First-principles data

Li6Hf2O7 (C2/c) / r2SCAN meta-GGA / hole eff. mass (b direction): 1.2 m_0 / hole mass along an axis tilted 6° from [10−1]: 2.2 m_0 / hole mass along an axis tilted 7° from [101]: 5.9 m_0
CuInI3Br (P1) / r2SCAN+rVV10 / hole mass 18° off the c-axis: 1.0 m_0 / hole effective mass at 18° from the normal to the ac plane: 3.4 m_0 / hole mass along an axis tilted 26° from [1−10]: 4.4 m_0
monoclinic SnW(PO4)2 (#12) / r2SCAN+U / hole eff. mass (2° from a): 4.9 m_0 / hole eff. mass (b direction): 6.5 m_0 / effective hole mass along a direction tilted 2° from the normal to the a–b plane: 11 m_0
tetragonal ZnMnRuO6 (#102) / r2SCAN+U / hole effective mass in the ab plane: 3.8 m_0 / hole effective mass along the c axis: 4.1 m_0
monoclinic AgCuF3 (#15) / r2SCAN meta-GGA / hole eff. mass (b direction): 4.4 m_0 / hole mass 2° off the c-axis: 5.4 m_0 / m* of holes at 2° from the normal to (100): 8.0 m_0
orthorhombic RbK5O2Cl2 (#38) / r2SCAN+rVV10 / hole eff. mass (b direction): 0.77 m_0 / m*h,a: 6.5 m_0 / hole effective mass along the c axis: 11 m_0
monoclinic Li3HoEr2Te6 (#12) / r2SCAN+rVV10 / effective hole mass along a direction tilted 2° from the normal to the a–b plane: 0.45 m_0 / hole effective mass perpendicular to that direction: 0.68 m_0
C14H15NO4 (C2/c) / r2SCAN+rVV10 / hole eff. mass (b direction): 0.93 m_0 / hole mass 2° off the c-axis: 28 m_0
Tl2InAt3 (Immm) / r2SCAN+rVV10 / hole eff. mass (b direction): 0.25 m_0 / hole effective mass along the c axis: 0.37 m_0 / m*h,a: 0.41 m_0
monoclinic CsCuZn2Cl6 (#15) / r2SCAN+rVV10 / hole effective mass along the c axis: 9.6 m_0
tetragonal silver indium sulfide / r2SCAN meta-GGA / hole effective mass in the ab plane: 1.1 m_0 / hole effective mass along the c axis: 0.53 m_0
monoclinic SrFe2I8 (#12) / r2SCAN+U+rVV10 / hole eff. mass (b direction): 1.3 m_0 / effective hole mass along a direction tilted 11° from the normal to the a–b plane: 9.3 m_0 / hole eff. mass (11° from a): 26 m_0